First-principles data

| Compound | System | Theory | Ta-F bond length (min) [Å] | Longest Ta–F bond length [Å] | Distance from adsorbate Ta to the bonded surface Ni atom [Å] | Height relative to the topmost heavy atom of the surface before adsorption [Å] |
|---|---|---|---|---|---|---|
| clean NiAl(110) | Ta atom (bonded to 5 F, and to Ni of the surface) of intact adsorbed TaF5, coverage 1.08 per nm² | r2SCAN+rVV10 | 1.86 | 2.15 | 2.48 | 2.3 |